DFT results

When La4Ir2Pd (No. 12) is calculated with r2SCAN, the ħω_p (intraband, unscreened) is 3.50 eV, the smallest principal Drude plasma energy ħω_p is 3.33 eV, the lowest bulk plasmon energy is 10.64 eV, the −Re(ε)/Im(ε) at a wavelength of 633 nm is 0.05, the solar absorptance αs (opaque) is 49 % and the T_vis of a 10 nm film is 39 %.
We ran r2SCAN on YAu4Sn2 (No. 166) and found that its ħω_p (intraband, unscreened) is 5.35 eV, its smallest principal Drude plasma energy ħω_p is 4.43 eV, its lowest bulk plasmon energy is 11.39 eV, its −Re(ε)/Im(ε) at a wavelength of 633 nm is 1.2, its solar absorptance αs (opaque) is 29 % and its T_vis of a 10 nm film is 39 %.
When Ti2V2Ni (No. 139) is calculated with r2SCAN, the ħω_p (intraband, unscreened) is 3.33 eV, the lowest bulk plasmon energy is 15.93 eV, the −Re(ε)/Im(ε) at a wavelength of 633 nm is 0.19, the solar absorptance αs (opaque) is 38 %, the T_vis of a 10 nm film is 22 % and the average interband ε₂ between 800 and 2500 nm is 54.
When BaIn7 (No. 123) is calculated with r2SCAN, the ħω_p (intraband, unscreened) is 5.01 eV, the smallest principal Drude plasma energy ħω_p is 2.45 eV, the lowest bulk plasmon energy is 10.58 eV, the −Re(ε)/Im(ε) at a wavelength of 633 nm is 0.12, the solar absorptance αs (opaque) is 32 % and the T_vis of a 10 nm film is 15 %.
We ran r2SCAN on LaNiRhSbAs (P4/nmm) and found that its ħω_p (intraband, unscreened) is 2.85 eV, its smallest principal Drude plasma energy ħω_p is 2.11 eV, its lowest bulk plasmon energy is 16.01 eV, its solar absorptance αs (opaque) is 46 %, its T_vis of a 10 nm film is 27 % and its hyperbolic bandwidth is 0.00 eV.
We ran r2SCAN on La4Ir2Sn3Ge2 (No. 12) and found that its ħω_p (intraband, unscreened) is 2.70 eV, its smallest principal Drude plasma energy ħω_p is 1.58 eV, its lowest bulk plasmon energy is 13.82 eV, its solar absorptance αs (opaque) is 50 %, its T_vis of a 10 nm film is 27 % and its hyperbolic bandwidth is 0.00 eV.
We ran r2SCAN on PdAgAuSn2 (No. 129) and found that its ħω_p (intraband, unscreened) is 5.52 eV, its lowest bulk plasmon energy is 10.53 eV, its −Re(ε)/Im(ε) at a wavelength of 633 nm is 0.85, its solar absorptance αs (opaque) is 25 %, its T_vis of a 10 nm film is 19 % and its hyperbolic bandwidth is 0.00 eV.
We ran r2SCAN on Ti4NbRu5 (No. 123) and found that its ħω_p (intraband, unscreened) is 3.93 eV, its smallest principal Drude plasma energy ħω_p is 2.95 eV, its lowest bulk plasmon energy is 10.93 eV, its solar absorptance αs (opaque) is 42 %, its T_vis of a 10 nm film is 11 % and its hyperbolic bandwidth is 0.00 eV.
When Zr4SbAs2P (No. 187) is calculated with r2SCAN, the ħω_p (intraband, unscreened) is 2.60 eV, the smallest principal Drude plasma energy ħω_p is 1.92 eV, the lowest bulk plasmon energy is 17.98 eV, the −Re(ε)/Im(ε) at a wavelength of 633 nm is 0.18, the solar absorptance αs (opaque) is 45 % and the T_vis of a 10 nm film is 32 %.
We ran r2SCAN on NbFeCo (No. 74) and found that its ħω_p (intraband, unscreened) is 3.55 eV, its lowest bulk plasmon energy is 19.91 eV, its solar absorptance αs (opaque) is 38 %, its T_vis of a 10 nm film is 15 %, its hyperbolic bandwidth is 0.00 eV and its average interband ε₂ between 800 and 2500 nm is 51.
We ran r2SCAN on ScIrPdAl (No. 216) and found that its ħω_p (intraband, unscreened) is 5.89 eV, its lowest bulk plasmon energy is 15.56 eV, its −Re(ε)/Im(ε) at a wavelength of 633 nm is 0.29, its solar absorptance αs (opaque) is 40 %, its T_vis of a 10 nm film is 45 % and its average interband ε₂ between 800 and 2500 nm is 29.
When La4Bi2O (No. 139) is calculated with r2SCAN+rVV10, the ħω_p (intraband, unscreened) is 2.76 eV, the smallest principal Drude plasma energy ħω_p is 2.05 eV, the lowest bulk plasmon energy is 8.92 eV, the solar absorptance αs (opaque) is 57 %, the T_vis of a 10 nm film is 43 % and the hyperbolic bandwidth is 0.00 eV.
When Ba2Sr3Zn2 (Cmmm) is calculated with r2SCAN, the ħω_p (intraband, unscreened) is 2.90 eV, the smallest principal Drude plasma energy ħω_p is 2.15 eV, the lowest bulk plasmon energy is 8.17 eV, the −Re(ε)/Im(ε) at a wavelength of 633 nm is 0.87, the solar absorptance αs (opaque) is 39 % and the T_vis of a 10 nm film is 51 %.
When Y2Ni5C3 (No. 127) is calculated with r2SCAN, the ħω_p (intraband, unscreened) is 1.64 eV, the lowest bulk plasmon energy is 12.86 eV, the −Re(ε)/Im(ε) at a wavelength of 633 nm is 0.22, the solar absorptance αs (opaque) is 49 %, the T_vis of a 10 nm film is 37 % and the hyperbolic bandwidth is 0.00 eV.
We ran r2SCAN on Sc4RuZnGa2 (No. 166) and found that its ħω_p (intraband, unscreened) is 2.97 eV, its smallest principal Drude plasma energy ħω_p is 2.91 eV, its lowest bulk plasmon energy is 13.82 eV, its solar absorptance αs (opaque) is 47 %, its T_vis of a 10 nm film is 25 % and its hyperbolic bandwidth is 0.00 eV.
We ran r2SCAN on LaRhIrAl5 (No. 44) and found that its ħω_p (intraband, unscreened) is 4.77 eV, its smallest principal Drude plasma energy ħω_p is 3.69 eV, its lowest bulk plasmon energy is 15.25 eV, its −Re(ε)/Im(ε) at a wavelength of 633 nm is 0.26, its solar absorptance αs (opaque) is 39 % and its T_vis of a 10 nm film is 29 %.
We ran r2SCAN on PdCu2Zn3 (No. 123) and found that its ħω_p (intraband, unscreened) is 8.15 eV, its smallest principal Drude plasma energy ħω_p is 7.58 eV, its lowest bulk plasmon energy is 13.07 eV, its −Re(ε)/Im(ε) at a wavelength of 633 nm is 3.0, its solar absorptance αs (opaque) is 20 % and its T_vis of a 10 nm film is 49 %.
When Sc2HfRh5Si2 (No. 127) is calculated with r2SCAN, the ħω_p (intraband, unscreened) is 4.24 eV, the smallest principal Drude plasma energy ħω_p is 1.57 eV, the lowest bulk plasmon energy is 18.40 eV, the solar absorptance αs (opaque) is 45 %, the T_vis of a 10 nm film is 30 % and the hyperbolic bandwidth is 0.00 eV.
When HfIn (No. 12) is calculated with r2SCAN, the ħω_p (intraband, unscreened) is 4.52 eV, the smallest principal Drude plasma energy ħω_p is 3.50 eV, the lowest bulk plasmon energy is 13.70 eV, the solar absorptance αs (opaque) is 42 %, the T_vis of a 10 nm film is 20 % and the hyperbolic bandwidth is 0.00 eV.
We ran r2SCAN on Hf4NSe5 (No. 12) and found that its ħω_p (intraband, unscreened) is 2.32 eV, its smallest principal Drude plasma energy ħω_p is 0.95 eV, its lowest bulk plasmon energy is 20.21 eV, its solar absorptance αs (opaque) is 60 %, its T_vis of a 10 nm film is 30 % and its hyperbolic bandwidth is 0.62 eV.
When Y3InN (P63/mmc) is calculated with r2SCAN, the ħω_p (intraband, unscreened) is 1.36 eV, the smallest principal Drude plasma energy ħω_p is 1.26 eV, the lowest bulk plasmon energy is 12.81 eV, the solar absorptance αs (opaque) is 53 %, the T_vis of a 10 nm film is 35 % and the hyperbolic bandwidth is 0.00 eV.
When HfPdPtGa (No. 216) is calculated with r2SCAN, the ħω_p (intraband, unscreened) is 4.91 eV, the lowest bulk plasmon energy is 13.92 eV, the −Re(ε)/Im(ε) at a wavelength of 633 nm is 0.31, the solar absorptance αs (opaque) is 43 %, the T_vis of a 10 nm film is 41 % and the average interband ε₂ between 800 and 2500 nm is 34.
We ran r2SCAN on Mo4ZnGaC2 (No. 187) and found that its ħω_p (intraband, unscreened) is 4.55 eV, its smallest principal Drude plasma energy ħω_p is 2.37 eV, its lowest bulk plasmon energy is 20.42 eV, its solar absorptance αs (opaque) is 45 %, its T_vis of a 10 nm film is 28 % and its hyperbolic bandwidth is 0.00 eV.
When Pd2Cu5Ag (No. 139) is calculated with r2SCAN, the ħω_p (intraband, unscreened) is 6.92 eV, the smallest principal Drude plasma energy ħω_p is 6.74 eV, the −Re(ε)/Im(ε) at a wavelength of 633 nm is 0.67, the solar absorptance αs (opaque) is 32 %, the T_vis of a 10 nm film is 31 % and the hyperbolic bandwidth is 0.00 eV.
When NbW2B4 (Immm) is calculated with r2SCAN, the ħω_p (intraband, unscreened) is 6.35 eV, the smallest principal Drude plasma energy ħω_p is 5.89 eV, the −Re(ε)/Im(ε) at a wavelength of 633 nm is 0.57, the solar absorptance αs (opaque) is 30 %, the T_vis of a 10 nm film is 19 % and the hyperbolic bandwidth is 0.00 eV.
When Tc8N (No. 164) is calculated with r2SCAN, the ħω_p (intraband, unscreened) is 5.30 eV, the smallest principal Drude plasma energy ħω_p is 4.90 eV, the lowest bulk plasmon energy is 11.30 eV, the solar absorptance αs (opaque) is 34 %, the T_vis of a 10 nm film is 11 % and the hyperbolic bandwidth is 0.00 eV.
We ran r2SCAN on BaPt2Ge2 (No. 12) and found that its ħω_p (intraband, unscreened) is 3.00 eV, its smallest principal Drude plasma energy ħω_p is 2.82 eV, its lowest bulk plasmon energy is 12.24 eV, its solar absorptance αs (opaque) is 54 %, its T_vis of a 10 nm film is 28 % and its hyperbolic bandwidth is 0.00 eV.
We ran r2SCAN on MgZr4 (I4/m) and found that its ħω_p (intraband, unscreened) is 2.96 eV, its smallest principal Drude plasma energy ħω_p is 2.87 eV, its lowest bulk plasmon energy is 15.30 eV, its −Re(ε)/Im(ε) at a wavelength of 633 nm is 0.30, its solar absorptance αs (opaque) is 37 % and its T_vis of a 10 nm film is 23 %.
When Mg2TaNb3N6 (No. 12) is calculated with r2SCAN, the ħω_p (intraband, unscreened) is 1.84 eV, the smallest principal Drude plasma energy ħω_p is 1.38 eV, the lowest bulk plasmon energy is 15.59 eV, the −Re(ε)/Im(ε) at a wavelength of 633 nm is 0.06, the solar absorptance αs (opaque) is 44 % and the T_vis of a 10 nm film is 28 %.
We ran r2SCAN on Co3Ir (No. 221) and found that its ħω_p (intraband, unscreened) is 6.85 eV, its lowest bulk plasmon energy is 21.93 eV, its −Re(ε)/Im(ε) at a wavelength of 633 nm is 0.26, its solar absorptance αs (opaque) is 31 %, its T_vis of a 10 nm film is 15 % and its average interband ε₂ between 800 and 2500 nm is 36.
We ran r2SCAN on LaNi2In2 (No. 12) and found that its ħω_p (intraband, unscreened) is 4.03 eV, its smallest principal Drude plasma energy ħω_p is 3.72 eV, its lowest bulk plasmon energy is 12.09 eV, its −Re(ε)/Im(ε) at a wavelength of 633 nm is 0.05, its solar absorptance αs (opaque) is 43 % and its T_vis of a 10 nm film is 28 %.
We ran r2SCAN on Ca2Y (P-3m1) and found that its ħω_p (intraband, unscreened) is 2.19 eV, its lowest bulk plasmon energy is 4.30 eV, its transparency window width above the plasmon energy is 0.00 eV, its −Re(ε)/Im(ε) at a wavelength of 633 nm is 0.76, its solar absorptance αs (opaque) is 39 % and its T_vis of a 10 nm film is 48 %.